Simulation summary

crystal & space group & case & theory & remark & result \\
\hline
ruthenium monoaluminide & Pm-3m & Al-site Fe at the (110) generalized stacking fault, at the energy maximum along the [001] slip path, & PBEsol on r2SCAN geometries & not checked against measurements; the straight path's top, though a path that relaxes sideways is lower & ΔE_seg (site adjacent to the fault plane, nearest position, negative = segregation favored) 0.639 eV; segregation energy at the lowest-energy site near the fault (negative = bound) 0.005 eV \\
indium mononitride & P63mc & Na interstitial at the (0001) I2 stacking fault, charge state +1 & HSE06 on r2SCAN geometries & not checked against measurements & minimum segregation energy over sites in the planar fault, for the side of the polar fault on which the defect has the lower energy, negative if bound to the fault 0.242 eV; minimum segregation energy over sites near the planar fault, for the side of the polar fault on which the defect has the lower energy, negative if bound to the fault -0.008 eV \\